Crystal & Symmetry & Theory & Result \\
\hline
rhombohedral LiPdF₆ & R-3 & r²SCAN & Vzz at the Li nucleus -0.02 ×10²¹ V/m²; Vzz at the F nucleus 21.6 ×10²¹ V/m²; asymmetry parameter of the electric field gradient at F 0.13 \\
K5NaF6 & C2/m & r²SCAN & Vzz at the Na nucleus -0.129 ×10²¹ V/m²; asymmetry parameter of the electric field gradient at Na 0.43; absolute value of the nuclear quadrupole coupling constant of sodium 0.324 MHz; highest Na NQR frequency 0.167 MHz \\
triclinic C₂₆H₃₈N₄O₈P₂ & P-1 & r²SCAN+rVV10 & Vzz at the P nucleus 4.32 ×10²¹ V/m²; asymmetry parameter of the electric field gradient at P 0.41 \\
tetragonal BaPd₂As₂ & I4/mmm & r²SCAN & Vzz at the Ba nucleus -0.66 ×10²¹ V/m²; asymmetry parameter of the electric field gradient at Ba 0.00; absolute value of the nuclear quadrupole coupling constant of barium 3.78 MHz; highest Ba NQR frequency 1.89 MHz \\